First-principles data

Si(100) 2×1 with both atoms of every dimer bearing one F, etch step F2(g) → F (on a further Si) + F (on its neighbour Si and the site's own Ge), with the surface's Si-Ge (the named bond) parted (the first reaction of F2 near the Ge-Si back bond of (*Si)2(*SiF)GeF; Ge in place of the reacting Si atom), surface unit cell of 1.18 nm² | transition-state theory on RPBE//r2SCAN+rVV10 (remark: r2SCAN+rVV10 missed its lab check on barriers; another bond may react more easily) | log10 r (r in s⁻¹ per free site) from the gas phase at 1 Torr, 25 °C -3.5 | log10 r (r in s⁻¹ per free site) from the gas phase at 1 Torr, 250 °C -0.6 | log10 r (r in s⁻¹ per free site) from the gas phase at 1 Torr, 600 °C 1.1
SiO2(0001) (α-quartz, 9.7 geminal SiOH/nm²), etch step (*O)Si(OH)3 + HF(g) → *OH + SiF(OH)3(g) (HF breaking the last Si-O back bond; once the site has reacted with 1 H2O), 1.44 nm² supercell | transition-state theory on r2SCAN+rVV10 (remark: this method missed its lab check on barriers) | log₁₀ of the barrier-crossing rate (s⁻¹ per free site) from the gas phase at 25 °C and 1 Torr -10.2 | log₁₀ of the barrier-crossing rate (s⁻¹ per free site) from the gas phase at 250 °C and 1 Torr -4.9 | log₁₀ of the barrier-crossing rate (s⁻¹ per free site) from the gas phase at 600 °C and 1 Torr -2.0 | log₁₀[k(25 °C)/s⁻¹] for reaction from the adsorbed complex -5.6 | log₁₀[k(250 °C)/s⁻¹] for reaction from the adsorbed complex 1.9 | log₁₀[k(600 °C)/s⁻¹] for reaction from the adsorbed complex 5.8